{"compound": "RhNi₂Fe₃", "space_group": "No. 65", "method": "r2SCAN", "magnetization [T]": 1.79, "spin polarization P at the Fermi energy [%]": -59}
{"compound": "PtBiBa₂O₆", "space_group": "No. 225", "method": "r2SCAN", "magnetization [T]": 0.045, "spin polarization P at the Fermi energy [%]": -63}